First-principles data

Calculations on HfGe2 deposited on GaAs(110) with r2SCAN with HSE06 band edges (remark: this method failed a lab check: a barrier's change between two contacts on one III–V crystal; this method failed a lab check: a barrier's change between two nitrides or other such compounds on Si or Ge) yield an n-type SBH of 0.534 eV and a p-type SBH of 0.691 eV.

With r2SCAN+rVV10 with HSE06 band edges, we obtain for Cu(111)/HfSe3(001) (remark: this method failed a lab check: a barrier's change between two metals on one substrate) an n-type SBH of 0.128 eV and a p-type SBH of 0.699 eV.

Calculations on MoN(10-10)/BaCu2O2(001) with r2SCAN+rVV10 with HSE06 band edges (remark: this method failed a lab check: a barrier's change between two metals on one substrate) yield an n-type SBH of 1.85 eV and a p-type SBH of 0.732 eV.

With r2SCAN+rVV10 with HSE06 band edges, we obtain for CrO2(100)/CaS(100) (remark: this method failed a lab check: a barrier's change between two metals on one substrate) an n-type SBH of 2.95 eV and a p-type SBH of 0.447 eV.

With r2SCAN+rVV10 with HSE06 band edges, we obtain for LiF(001) (rock salt type) covered by Tl(0001) an n-type SBH of 5.72 eV.

Calculations on Nb(110)/rhombohedral GeTe(11-20) with r2SCAN+rVV10 with HSE06 band edges (remark: this method failed a lab check: a barrier's change between two metals on one substrate) yield an n-type SBH of 0.459 eV.

Calculations on a GaN channel with an amorphous TaYO4 dielectric with r2SCAN with hybrid band edges (remark: a learned potential made the glass; this method failed a lab check: barrier for electrons) yield an electron injection barrier of 1.62 eV.

With r2SCAN with HSE06 band edges, we obtain for Co2Si deposited on SiGe(110) an n-type SBH of 0.605 eV and a p-type SBH of 0.429 eV.

With r2SCAN+rVV10 with HSE06 band edges, we obtain for Cu(100)/YN(100) (remark: this method failed a lab check: a barrier's change between two metals on one substrate) an n-type SBH of -0.186 eV and a p-type SBH of 1.25 eV.

With r2SCAN+rVV10 with HSE06 band edges, we obtain for Cr2AlC(0001)/Sr2Si(001) (remark: this method failed a lab check: a barrier's change between two metals on one substrate) an n-type SBH of 0.390 eV and a p-type SBH of 0.402 eV.

Calculations on Ni3Se2(10-11)/AgLaOS(001), lattice match 4 with r2SCAN+rVV10 with HSE06 band edges (remark: this method failed a lab check: a barrier's change between two metals on one substrate) yield an n-type SBH of 1.97 eV and a p-type SBH of 0.424 eV.

With r2SCAN+rVV10 with HSE06 band edges, we obtain for LaPd3(100)/InGaSb2(001) [zincblende (100)] (remark: this method failed a lab check: a barrier's change between two metals on one substrate) an n-type SBH of 0.206 eV and a p-type SBH of -0.0938 eV.

With r2SCAN+rVV10 with HSE06 band edges, we obtain for YSb(100)/KCl(100), lattice match 2 (remark: this method failed a lab check: a barrier's change between two metals on one substrate) an n-type SBH of 2.11 eV and a p-type SBH of 4.48 eV.

With r2SCAN with HSE06 band edges, we obtain for TiSi deposited on GaSb(001) (remark: this method failed a lab check: a barrier's change between two contacts on one III–V crystal; this method failed a lab check: a barrier's change between two nitrides or other such compounds on Si or Ge) an n-type SBH of 0.388 eV and a p-type SBH of 0.150 eV.

With r2SCAN+rVV10 with HSE06 band edges, we obtain for Pnma SrRuO3(100) on P63/m Si3N4(10-10) (remark: this method failed a lab check: a barrier's change between two metals on one substrate) an n-type SBH of 4.38 eV and a p-type SBH of 1.41 eV.

With r2SCAN+rVV10 with HSE06 band edges, we obtain for Sb2Te(0001)/Ga2AsP(001) [zincblende (100)], lattice match 4 (remark: this method failed a lab check: a barrier's change between two metals on one substrate) an n-type SBH of 1.52 eV and a p-type SBH of 0.241 eV.